Computed values

formula & case & functional & remark & longest C-N bond length within the adsorbate [Å] \\
\hline
Cu(dmap)2 adsorbed on Al-terminated θ-CuAl2(001) precovered with 21.9 Cu per nm² & 1.83 nm² cell, dmap: 1-dimethylamino-2-propoxide & rev-vdW-DF2 & the surface itself rearranges; a bond is so stretched that an adsorbate may be little more than its pieces; the layer has a lower arrangement that the search missed; the layer is metastable & 1.49 \\